First-principles data

| crystal | space group | method | E_f [eV/atom] |
|---|---|---|---|
| hexagonal C2 In1 V1 | P63mc, No. 186 | PET-OMat-S (machine-learned potential) | 0.6 |